DFT results

formula  case  theory  remark  energy relative to the polar Pca21 phase [meV per formula unit]
tetragonal (P42/nmc) HfO2 with Y on 12.5% of the cation sites and compensating vacancies on 3.12% of the O sites, with the dopants filling adjacent cation planes in turn, normal to the polar phase's c axis  stress-free, Hf28Y4O62 cell  r2SCAN meta-GGA  the same calculation in r2SCAN+rVV10 missed its lab check; a more distorted form of the stress-free polar phase is lower; the tetragonal cell is distorted, and is tetragonal only on average  -25.1